DFT results

TiNiAl2 [P4/mmm]
functional: DFT-r2SCAN
formation energy: -0.59 eV/atom

Au2AgAl [P4/mmm]
functional: DFT-HSE06
formation energy: -0.25 eV/atom

Zr4Te3Se [C2]
functional: DFT-r2SCAN
formation energy: -1.13 eV/atom

Sr2TiZrO6 [C2/m]
functional: DFT-PBEsol
formation energy: -3.31 eV/atom

HfRuIrTl [F-43m]
functional: DFT-PBEsol
formation energy: -0.29 eV/atom

zirconium nitride [P-62m]
functional: TPSS
remark: doubtful: it includes the strain energy of another functional's geometry
formation energy: -1.52 eV/atom
experiment: ZrN (fcc metal lattice, Fm-3m): formation enthalpy -365.3 kJ/mol (298 K)

AgAuInBS4 [I-4]
functional: DFT-PBEsol
formation energy: -0.30 eV/atom

HfTiSn2 [P4/mmm]
functional: DFT-PBEsol
formation energy: -0.29 eV/atom

KLi3AgNBr2 [R3m]
functional: DFT-HSE06
remark: doubtful: it includes the strain energy of another functional's geometry
formation energy: -0.83 eV/atom

Cu3In3SeS5 [P31m]
functional: DFT-PBEsol
formation energy: -0.43 eV/atom

Ti2Au [I4/mmm]
functional: MS-B86bl
formation energy: -0.43 eV/atom

Mg2PdO4 [Cmmm]
functional: DFT-HSE06
formation energy: -1.79 eV/atom

MgZrIrAl [F-43m]
functional: DFT-HSE06
formation energy: -0.81 eV/atom

CsYS2O8 [P-3m1]
functional: r2SCAN+D3(BJ)-ATM
formation energy: -2.31 eV/atom

Cs2PdH6 [Fm-3m]
functional: r2SCAN+D3(BJ)-ATM
formation energy: -0.30 eV/atom

AlScIn2N4 [Cmmm]
functional: MACE-MPA-0 (machine-learned potential)
formation energy: -0.55 eV/atom